HfTiMoCo in F-43m, (110) surface, 4.4 Å film; DFT-LDA (remark: doubtful: it includes the strain energy of another functional's geometry); surface energy γ 2.54 J/m2
(10-11) Nb6Ru7 surface in R-3m, No. 166, 13.1 Å film; r2SCAN+SOC (remark: doubtful: it includes the strain energy of another functional's geometry); surface energy γ 2.56 J/m2